Crystal, Symmetry, Functional, Remark, Enthalpy of formation [eV per atom]
tetragonal ScGaO3, I4/mcm, DFT (LDA), -, -2.90
tetragonal PbTiO2S, P4/mmm, SCAN, doubtful: it includes the strain energy of another functional's geometry, -1.95